DFT results

We ran transition-state theory on rev-vdW-DF2//r2SCAN+rVV10 on the reaction [C2H3O2]* + Ru(EtCp)2 → EtCp* + [C2H3O2]Ru(EtCp)* (Ru(EtCp)2 = bis(ethylcyclopentadienyl)ruthenium) at a full inhibitor layer of acetic acid (bound by AcOH + OH* → C2H3O2* + H2O; 5.4 per nm²) on OH-terminated amorphous Al2O3 (7.2 OH nm⁻²) (1.11 nm² surface unit cell, gas-phase pressure of 10 Pa) (remark: not checked against measurements; from a constrained structure, not a true saddle; one patch of a glass that a learned potential made; the reference layer relaxed to a lower form; the slab has a lower form; with estimated vibrations) and found that its log10 of the probability of reaction per gas-surface collision at 250 °C is -50.2. When an isolated neutral N–Ru atom pair (collision: head-on, energy: CM frame, electronic state: lowest found) is calculated with scalar-relativistic MP2 (remark: not checked against measurements), the r_min(E = 1 eV) is 1.225 Å, the r_min(E = 3 eV) is 1.193 Å, the r_min(E = 10 eV) is 1.112 Å, the r_min(E = 30 eV) is 0.984 Å, the r_min(E = 100 eV) is 0.803 Å and the r_min(E = 300 eV) is 0.627 Å.